Crystal & Space group & Case & Functional & Remark & Result \\
\hline
PrKO$_{2}$ & R$\bar{3}$m & - & GGA-PBEsol & - & electronic DOS in a window of about ±0.2 eV centered on the Fermi energy 1.452 states/eV per atom; mean Fermi velocity ⟨v$_{F}$⟩ 0.619 10⁵ m/s; spin polarisation of the electronic states near the Fermi level 100 %; largest single-site spin moment (m$_{max}$) 1.852 μB \\
WRu5 & - & (10-10) film, about 8 Å thick ({11-20} on the underlying hexagonal axes), with Co for the outermost Ru & LDA & - & electronic DOS in a window of about ±0.2 eV centered on the Fermi energy 1.407 states/eV per atom; spin polarisation of the electronic states near the Fermi level -23.30 %; largest single-site spin moment (m$_{max}$) 1.518 μB \\
AgAu$_{2}$(100) surface & Cmcm & 10.2 Å film & OFR2 & - & electronic DOS in a window of about ±0.2 eV centered on the Fermi energy 0.283 states/eV per atom \\
AlZn$_{4}$Sc$_{5}$ & P4/mmm & - & vdW-DF3-opt2 & - & electronic DOS in a window of about ±0.2 eV centered on the Fermi energy 0.861 states/eV per atom \\
Mg$_{4}$Sr(110) surface & I4/m & 20.3 Å film & r2SCAN+SOC & - & electronic DOS in a window of about ±0.2 eV centered on the Fermi energy 0.596 states/eV per atom \\
MoVTaC$_{2}$(11$\bar{2}$0) surface & R3m & 9.1 Å film & optB88-vdW & - & electronic DOS in a window of about ±0.2 eV centered on the Fermi energy 0.683 states/eV per atom \\
Ag3Cu7 & P4/mmm & (110) surface, 4.0 Å film & r2SCAN+rVV10 & doubtful & electronic DOS in a window of about ±0.2 eV centered on the Fermi energy 0.262 states/eV per atom \\
SrRh2As2 & I4/mmm & (100) surface, 4.0 Å film & MGGAC & - & electronic DOS in a window of about ±0.2 eV centered on the Fermi energy 1.016 states/eV per atom \\